DFT results

compound, space group, system, method, remark, result
RhSi, Pnma, "Pt dissolved, chemical-potential range limited by precipitation of the pure elements or by vacancies forming spontaneously, without other compounds as competing phases", PBEsol on r²SCAN geometries, the same calculation in r2SCAN missed its lab check; this route is in doubt, "equilibrium activation energy for diffusion by the Si vacancy mechanism, relative to its most stable site (Rh-rich limit) 2.94 eV; Si-rich equilibrium activation enthalpy of diffusion via V_Si, with its most stable site as the zero of energy 8.25 eV"
TiSi, Pnma, "Ag dissolved, chemical-potential range limited by precipitation of the pure elements or by vacancies forming spontaneously, without other compounds as competing phases", PBEsol on r²SCAN geometries, the same calculation in r2SCAN missed its lab check; this route is in doubt, "equilibrium activation energy for diffusion by the Si vacancy mechanism, relative to its most stable site (Ti-rich limit) 4.16 eV; Si-rich equilibrium activation enthalpy of diffusion via V_Si, with its most stable site as the zero of energy 6.78 eV"
MoSi2, I4/mmm, "Be dissolved, chemical-potential range limited by precipitation of the pure elements or by vacancies forming spontaneously, without other compounds as competing phases", r2SCAN meta-GGA, this method missed its lab check; may not be converged with the cell's size; this route is in doubt, "equilibrium activation energy for diffusion by the Si vacancy mechanism, relative to its most stable site (Mo-rich limit) 2.80 eV; Si-rich equilibrium activation enthalpy of diffusion via V_Si, with its most stable site as the zero of energy 3.50 eV"
TiSi2, Fddd, "Bi dissolved, chemical-potential range limited by precipitation of the pure elements or by vacancies forming spontaneously, without other compounds as competing phases", PBEsol on r²SCAN geometries, the same calculation in r2SCAN missed its lab check, "equilibrium activation energy for diffusion by the Si vacancy mechanism, relative to its most stable site (Ti-rich limit) 2.42 eV; Si-rich equilibrium activation enthalpy of diffusion via V_Si, with its most stable site as the zero of energy 3.43 eV"